Relaxed structures from a DFT study of SiH3Cl adsorbed on Ni/Si-terminated NiSi(111) precovered with 1.9 (EtCp) per nm²

They can include metastable forms and reference structures, such as a clean host or a free molecule. Learned potentials proposed many of the starting structures, and made any amorphous part.

A slab (C21ClH30Ni56Si65), relaxed in rev-vdW-DF2 with the first 68 atoms held:
173
Lattice="12.7812 0 0 -2.3901 12.0786 0 0 0 30" pbc="T T F"
Si 12.391 1.375 6
Si 5.402 4.395 6
Si 11.195 7.415 6
Si 4.207 10.434 6
Ni 7.761 0.351 6.214
Ni 0.773 3.371 6.214
Ni 6.566 6.391 6.214
Ni -0.422 9.41 6.214
Si 2.795 2.331 6.349
Si 8.588 5.351 6.349
Si 1.6 8.37 6.349
Si 7.393 11.39 6.349
Si 8.068 2.721 6.425
Si 1.08 5.741 6.425
Si 6.873 8.76 6.425
Si -0.115 11.78 6.425
Ni 10.09 1.681 6.56
Ni 3.102 4.701 6.56
Ni 8.895 7.721 6.56
Ni 1.907 10.74 6.56
Si 5.46 0.657 6.774
Si 11.253 3.677 6.774
Si 4.265 6.697 6.774
Si 10.058 9.716 6.774
Ni 4.741 2.824 7.511
Ni 10.534 5.844 7.511
Ni 3.546 8.863 7.511
Ni 9.339 11.883 7.511
Ni 1.213 1.257 7.78
Ni 7.007 4.277 7.78
Ni 0.018 7.296 7.78
Ni 5.811 10.316 7.78
Si 7.483 0.404 8.517
Si 0.494 3.424 8.517
Si 6.288 6.443 8.517
Si -0.701 9.463 8.517
Ni 8.646 2.4 8.731
Ni 1.658 5.42 8.731
Ni 7.451 8.439 8.731
Ni 0.463 11.459 8.731
Si 10.668 1.36 8.866
Si 3.16 1.75 8.942
Si 3.68 4.379 8.866
Si 8.953 4.77 8.942
Si 9.473 7.399 8.866
Si 1.965 7.789 8.942
Si 2.485 10.419 8.866
Si 7.758 10.809 8.942
Ni 5.182 0.71 9.077
Ni 10.975 3.73 9.077
Ni 3.987 6.749 9.077
Ni 9.78 9.769 9.077
Si 6.345 2.706 9.291
Si -0.643 5.725 9.291
Si 5.15 8.745 9.291
Si -1.838 11.765 9.291
Ni -0.167 1.853 10.028
Ni 5.627 4.873 10.028
Ni -1.362 7.892 10.028
Ni 4.432 10.912 10.028
Ni 9.087 0.286 10.296
Ni 2.099 3.305 10.296
Ni 7.892 6.325 10.296
Ni 0.903 9.345 10.296
Si 8.368 2.453 11.033
Si 1.38 5.472 11.033
Si 7.173 8.492 11.033
Si 0.185 11.512 11.033
Ni 3.735 1.426 11.235
Ni 8.341 10.503 11.244
Ni 9.539 4.466 11.274
Ni 2.54 7.493 11.263
Si 5.739 0.367 11.412
Si 11.55 3.374 11.418
Si 4.524 6.396 11.421
Si 9.831 6.837 11.415
Si 10.346 9.448 11.407
Si 2.86 9.825 11.439
Si 11.046 0.76 11.506
Si 4.043 3.77 11.474
Ni 6.081 2.715 11.565
Ni -0.938 5.742 11.553
Ni 4.885 8.758 11.571
Ni -2.096 11.797 11.601
Si 7.254 4.731 11.725
Si 6.075 10.771 11.729
Si 1.447 1.737 11.777
Si 0.267 7.736 11.797
Ni 0.707 3.904 12.539
Ni 7.641 0.881 12.6
Ni 6.424 6.921 12.599
Ni -0.531 9.925 12.612
Ni 9.949 2.343 12.832
Ni 2.951 5.308 12.849
Ni 8.723 8.374 12.804
Ni 1.75 11.366 12.802
Si 3.414 1.314 13.643
Ni 10.269 6.417 13.608
Ni 3.399 9.414 13.647
Si 8.022 10.455 13.644
Ni 11.607 0.427 13.744
Ni 4.619 3.357 13.683
Si 9.133 4.374 13.651
Si 2.228 7.383 13.658
Ni 6.848 4.69 13.869
Si -0.568 5.324 13.915
Ni 5.683 10.741 13.866
Ni 1.083 1.728 13.96
Si 6.779 2.486 14.033
Si 11.889 2.821 14.034
Ni -0.115 7.58 13.986
Si 5.55 8.538 14.021
Si 10.65 8.711 13.958
Si 3.641 11.726 14.038
Si 4.83 5.689 14.057
Si -1.368 11.584 14.075
Si 9.331 0.634 14.223
Si 2.4 3.541 14.228
Si 8.071 6.694 14.23
Si 1.165 9.658 14.208
C 7.141 1.639 15.746
C 5.895 7.702 15.746
C 6.207 0.401 15.841
C 10.835 9.378 15.767
C -1.028 10.633 15.751
C 4.994 6.443 15.854
C 0.412 10.067 15.945
C 8.574 1.071 15.961
C 7.338 7.164 15.97
H 5.223 0.632 16.28
H 3.999 6.649 16.278
H 9.869 9.548 16.268
C -1.091 8.3 16.38
H 7.619 10.549 16.448
H 9.234 1.779 16.49
H 6.907 2.363 16.548
H 7.989 7.898 16.472
H 5.644 8.43 16.54
C 0.205 8.693 16.534
H 1.065 10.724 16.541
H 9.024 4.911 16.636
C 5.836 5.48 16.639
H 0.847 5.926 16.598
H 2.23 8.058 16.552
H -1.278 11.314 16.584
C 4.646 11.482 16.596
C 7.127 5.878 16.734
H 11.292 7.332 16.687
C 5.951 11.843 16.682
H 5.446 4.538 17.034
H 4.241 10.539 16.974
C 1.33 7.962 17.193
C 7.066 11.038 17.278
C 8.253 5.153 17.398
H 10.976 0.517 17.476
C 1.067 6.494 17.517
H 7.891 4.192 17.798
H 6.638 10.222 17.884
H 1.946 6.036 17.994
H 9.331 6.912 18.141
H 1.587 8.519 18.116
C 8.07 11.85 18.101
H 0.213 6.378 18.2
C 8.917 5.965 18.519
H 8.839 11.188 18.528
H 9.967 0.299 18.93
H 9.741 5.396 18.974
H 8.19 6.211 19.309
Cl 8.64 2.586 20.444
H 6.487 4.174 21.566
Si 7.836 3.711 21.985
H 8.73 4.871 22.237
H 7.743 2.852 23.194

A slab (C21ClH30Ni56Si65), relaxed in rev-vdW-DF2 with the first 68 atoms held:
173
Lattice="12.7812 0 0 -2.3901 12.0786 0 0 0 30" pbc="T T F"
Si 12.391 1.375 6
Si 5.402 4.395 6
Si 11.195 7.415 6
Si 4.207 10.434 6
Ni 7.761 0.351 6.214
Ni 0.773 3.371 6.214
Ni 6.566 6.391 6.214
Ni -0.422 9.41 6.214
Si 2.795 2.331 6.349
Si 8.588 5.351 6.349
Si 1.6 8.37 6.349
Si 7.393 11.39 6.349
Si 8.068 2.721 6.425
Si 1.08 5.741 6.425
Si 6.873 8.76 6.425
Si -0.115 11.78 6.425
Ni 10.09 1.681 6.56
Ni 3.102 4.701 6.56
Ni 8.895 7.721 6.56
Ni 1.907 10.74 6.56
Si 5.46 0.657 6.774
Si 11.253 3.677 6.774
Si 4.265 6.697 6.774
Si 10.058 9.716 6.774
Ni 4.741 2.824 7.511
Ni 10.534 5.844 7.511
Ni 3.546 8.863 7.511
Ni 9.339 11.883 7.511
Ni 1.213 1.257 7.78
Ni 7.007 4.277 7.78
Ni 0.018 7.296 7.78
Ni 5.811 10.316 7.78
Si 7.483 0.404 8.517
Si 0.494 3.424 8.517
Si 6.288 6.443 8.517
Si -0.701 9.463 8.517
Ni 8.646 2.4 8.731
Ni 1.658 5.42 8.731
Ni 7.451 8.439 8.731
Ni 0.463 11.459 8.731
Si 10.668 1.36 8.866
Si 3.16 1.75 8.942
Si 3.68 4.379 8.866
Si 8.953 4.77 8.942
Si 9.473 7.399 8.866
Si 1.965 7.789 8.942
Si 2.485 10.419 8.866
Si 7.758 10.809 8.942
Ni 5.182 0.71 9.077
Ni 10.975 3.73 9.077
Ni 3.987 6.749 9.077
Ni 9.78 9.769 9.077
Si 6.345 2.706 9.291
Si -0.643 5.725 9.291
Si 5.15 8.745 9.291
Si -1.838 11.765 9.291
Ni -0.167 1.853 10.028
Ni 5.627 4.873 10.028
Ni -1.362 7.892 10.028
Ni 4.432 10.912 10.028
Ni 9.087 0.286 10.296
Ni 2.099 3.305 10.296
Ni 7.892 6.325 10.296
Ni 0.903 9.345 10.296
Si 8.368 2.453 11.033
Si 1.38 5.472 11.033
Si 7.173 8.492 11.033
Si 0.185 11.512 11.033
Ni 3.734 1.427 11.234
Ni 8.341 10.504 11.245
Ni 9.539 4.466 11.272
Ni 2.537 7.494 11.267
Si 5.741 0.371 11.407
Si 11.551 3.374 11.417
Si 4.523 6.397 11.42
Si 9.833 6.836 11.411
Si 10.349 9.451 11.403
Si 2.861 9.825 11.435
Si 11.046 0.761 11.506
Si 4.043 3.771 11.474
Ni -0.94 5.74 11.549
Ni 6.082 2.717 11.567
Ni 4.885 8.757 11.57
Ni -2.094 11.799 11.604
Si 7.255 4.73 11.726
Si 6.075 10.77 11.731
Si 1.447 1.739 11.778
Si 0.262 7.736 11.819
Ni 0.707 3.906 12.543
Ni 7.642 0.881 12.599
Ni 6.424 6.921 12.599
Ni -0.529 9.927 12.615
Ni 9.951 2.346 12.831
Ni 8.721 8.375 12.797
Ni 1.754 11.374 12.793
Ni 2.95 5.309 12.851
Si 3.412 1.318 13.642
Ni 10.274 6.421 13.601
Ni 3.405 9.414 13.642
Si 8.023 10.456 13.645
Ni 11.606 0.427 13.745
Ni 4.618 3.361 13.681
Si 9.138 4.378 13.65
Si 2.226 7.386 13.659
Ni 6.852 4.692 13.871
Si -0.551 5.343 13.904
Si 10.646 8.72 13.943
Ni 5.687 10.743 13.872
Ni 1.083 1.728 13.963
Si 6.773 2.487 14.029
Si 11.889 2.827 14.033
Ni -0.109 7.601 14.032
Si 5.557 8.539 14.023
Si 3.643 11.725 14.03
Si 4.831 5.692 14.052
Si -1.367 11.584 14.081
Si 9.333 0.64 14.222
Si 2.4 3.543 14.235
Si 8.077 6.697 14.225
Si 1.18 9.679 14.204
C 7.134 1.637 15.741
C 5.902 7.699 15.747
C 6.208 0.393 15.833
C 10.848 9.36 15.753
C -1.021 10.62 15.752
C 5.001 6.44 15.851
C 0.424 10.066 15.941
C 8.571 1.079 15.958
C 7.346 7.16 15.966
H 5.224 0.616 16.277
H 4.009 6.643 16.282
C -1.057 8.259 16.298
H 9.898 9.502 16.292
H 9.226 1.788 16.488
H 6.894 2.359 16.543
H 0.995 5.91 16.492
H 7.996 7.891 16.474
H 5.653 8.425 16.543
C 0.236 8.667 16.473
H 7.666 10.598 16.469
H 9.004 4.849 16.584
C 5.846 5.471 16.625
H 11.33 7.29 16.608
H 2.283 8.098 16.566
H 1.071 10.709 16.56
H -1.28 11.297 16.587
C 4.654 11.475 16.582
C 7.138 5.867 16.717
C 5.955 11.847 16.675
H 5.456 4.526 17.013
H 4.255 10.528 16.956
C 1.357 7.95 17.157
C 7.073 11.06 17.287
C 8.268 5.133 17.366
C 1.132 6.467 17.433
H 10.951 0.561 17.546
H 7.894 4.192 17.802
H 6.652 10.225 17.871
H 1.995 6.035 17.96
H 9.419 6.879 18.01
H 0.24 6.303 18.058
H 1.545 8.489 18.108
C 8.029 11.89 18.151
C 8.993 5.959 18.436
H 8.783 11.239 18.617
H 9.819 5.384 18.88
H 9.879 0.338 18.953
H -1.194 11.752 19.055
H 8.306 6.252 19.244
H 0.62 10.246 19.7
Cl 10.75 9.058 19.753
Si -0.771 10.683 19.999
H -0.879 11.149 21.407
